crystal, case, theory, remark, result
Si₃N₄/Al₀.₂₅Ga₀.₇₅N stack with interfaces on the polar Al₀.₂₅Ga₀.₇₅N faces, "N vacancy (charge +1; 5.3 Å into the amorphous Si3N4 from the interface at the N face (000-1) of Al0.25Ga0.75N; nearest its centre are Si at 1.4 Å, Si at 1.8 Å and N at 2.2 Å) in a stack", PBEsol on HSE06 geometries, atoms' shifts narrowly missed their lab check; one small model of the interface; includes a wider rearrangement of the stack, "defect-induced Si 2p XPS binding energy shift in the initial-state approximation, averaged over the 2 atoms forming the lower-valued of 2 sets located 3.3 Å from the center of the defect -0.43 eV; defect-induced initial-state Si 2p binding-energy shift for one atom 3.3 Å from the defect center (higher-valued of 2 site types at that distance) 0.15 eV; defect-induced initial-state ΔEB(Si 2p) for one atom at a distance of 3.4 Å from the defect center -0.24 eV"
SiO2 on Si3N4, "interstitial O (charge +1; spin moment 1 μB; 2.9 Å into the amorphous Si3N4 from the interface; nearest its centre are O at 0.0 Å, Si at 1.6 Å and Si at 1.6 Å) in a stack", PBEsol on HSE06 geometries, atoms' shifts narrowly missed their lab check; one small model of the interface; atoms move off their sites, defect-induced initial-state Si 2p binding-energy shift for one atom 3.4 Å from the defect center (higher-valued of 2 site types at that distance) 0.34 eV; defect-induced initial-state ΔEB(O 1s) for one atom at a distance of 3.4 Å from the defect center 0.34 eV; defect-induced initial-state ΔEB(Si 2p) for one atom at a distance of 3.5 Å from the defect center 0.61 eV
SiO₂ on the {0001} faces of 4H-SiC, "Si dangling bond (backed by three C) with N in place of the Si (charge 0; 1.1 Å into the 4H-SiC from the interface at the Si face (0001) of 4H-SiC; nearest its centre are N at 0.0 Å, C at 1.6 Å and C at 1.6 Å) in a stack", PBEsol on HSE06 geometries, atoms' shifts narrowly missed their lab check; one small model of the interface, "defect-induced Si 2p XPS binding energy shift in the initial-state approximation, averaged over the 2 atoms forming the lower-valued of 2 sets located 3.0 Å from the center of the defect 0.12 eV; defect-induced initial-state Si 2p binding-energy shift for one atom 3.0 Å from the defect center (higher-valued of 2 site types at that distance) 0.18 eV; defect-induced initial-state ΔEB(Si 2p) for one atom at a distance of 3.1 Å from the defect center 0.17 eV; defect-induced initial-state ΔEB(Si 2p) for one atom at a distance of 3.2 Å from the defect center 0.25 eV; defect-induced ΔEB(O 1s) (initial state, averaged over 2 atoms 3.3 Å from the defect center) -0.05 eV; defect-induced ΔEB(C 1s) (initial state, averaged over 2 atoms 3.3 Å from the defect center) -0.05 eV"
(001)Si/Si₄O₅N₂ structure, "interstitial H (charge 0; spin moment 1 μB; at the interface; nearest its centre are H at 0.0 Å, Si at 1.5 Å and O at 2.4 Å) in a stack", PBEsol on HSE06 geometries, atoms' shifts narrowly missed their lab check; one small model of the interface; atoms move off their sites, defect-induced initial-state ΔEB(Si 2p) for one atom at a distance of 3.3 Å from the defect center -0.21 eV; defect-induced initial-state ΔEB(N 1s) for one atom at a distance of 3.6 Å from the defect center 0.01 eV; defect-induced initial-state ΔEB(Si 2p) for one atom at a distance of 3.9 Å from the defect center 0.08 eV
HfO2/SiO2 on Si0.5Ge0.5(001) strained to Si, "Si dangling bond (backed by one Ge, one O and one Si) with added Cl (charge 0; 0.2 Å into the Si0.5Ge0.5 from the Si0.5Ge0.5/SiO2 interface at the channel's upper face; nearest its centre are Cl at 1.0 Å, Si at 1.0 Å and O at 2.3 Å) in a stack", PBEsol on HSE06 geometries, atoms' shifts narrowly missed their lab check; one small model of the interface; the alloy is an ordered stand-in, defect-induced initial-state Si 2p binding-energy shift for one atom 3.9 Å from the defect center (higher-valued of 2 site types at that distance) 0.12 eV; defect-induced initial-state ΔEB(Ge 2p) for one atom at a distance of 4.0 Å from the defect center 0.00 eV; defect-induced initial-state ΔEB(Si 2p) for one atom at a distance of 4.1 Å from the defect center 0.00 eV; defect-induced initial-state ΔEB(Si 2p) for one atom at a distance of 4.3 Å from the defect center -0.02 eV; defect-induced initial-state ΔEB(Si 2p) for one atom at a distance of 4.4 Å from the defect center 0.01 eV; defect-induced initial-state ΔEB(Ge 2p) for one atom at a distance of 4.4 Å from the defect center 0.01 eV
nitrided SiO2 on Si0.75Ge0.25(110) strained to Si, "N dangling bond (backed by two Si) with O in place of the N (charge 0; 0.1 Å into the amorphous SiO2 from the interface; nearest its centre are O at 0.0 Å, Si at 1.6 Å and Si at 1.6 Å) in a stack", PBEsol on HSE06 geometries, atoms' shifts narrowly missed their lab check; one small model of the interface, initial-state contribution to the defect-induced Si 2p binding-energy shift ΔEB of an individual atom 1.6 Å from the defect center (algebraically lower of 2 distinct shifts at that distance) 0.25 eV; defect-induced initial-state Si 2p binding-energy shift for one atom 1.6 Å from the defect center (higher-valued of 2 site types at that distance) 0.39 eV; defect-induced initial-state ΔEB(O 1s) for one atom at a distance of 2.5 Å from the defect center 0.05 eV; defect-induced initial-state ΔEB(O 1s) for one atom at a distance of 2.6 Å from the defect center 0.04 eV; defect-induced initial-state ΔEB(N 1s) for one atom at a distance of 2.8 Å from the defect center 0.06 eV; defect-induced initial-state ΔEB(O 1s) for one atom at a distance of 3.1 Å from the defect center -0.36 eV
HfO2/SiO2 on Si0.75Ge0.25(001) strained to Si, "Si vacancy with added 4 H (charge 0; 3.0 Å into the Si0.75Ge0.25 from the Si0.75Ge0.25/SiO2 interface at the channel's upper face; nearest its centre are H at 1.1 Å, H at 1.1 Å and H at 1.2 Å) in a stack", PBEsol on HSE06 geometries, atoms' shifts narrowly missed their lab check; one small model of the interface; the alloy is an ordered stand-in, "defect-induced initial-state ΔEB(Si 2p) for one atom at a distance of 3.9 Å from the defect center -0.02 eV; defect-induced Si 2p XPS binding energy shift in the initial-state approximation, averaged over the 2 atoms forming the lower-valued of 2 sets located 4.0 Å from the center of the defect -0.09 eV; defect-induced initial-state Si 2p binding-energy shift for one atom 4.0 Å from the defect center (higher-valued of 2 site types at that distance) -0.04 eV; defect-induced initial-state ΔEB(Ge 2p) for one atom at a distance of 4.0 Å from the defect center -0.02 eV; defect-induced ΔEB(Si 2p) (initial state, averaged over 3 atoms 4.1 Å from the defect center) -0.07 eV; defect-induced initial-state ΔEB(Si 2p) for one atom at a distance of 4.3 Å from the defect center -0.11 eV"